Computed values

CsCl-type MnZn, (001) plane strained biaxially by -3.6% | r²SCAN | density of states within about 0.4 eV of the Fermi level 0.395 states/eV per atom | largest spin moment on one atom 3.813 μB [experiment: unstrained Mn0.50Zn0.50 (alloy, β1, CsCl type, Pm-3m): ordered moment = 3.4 μB (for Mn, canted, total Mn moment, neutron diffraction)]
Ga4Al2N5P in P3m1, +2.4% biaxial strain in the (0001) plane | PBE+D3(BJ)+SOC | density of states within about 0.4 eV of the Fermi level 0.038 states/eV per atom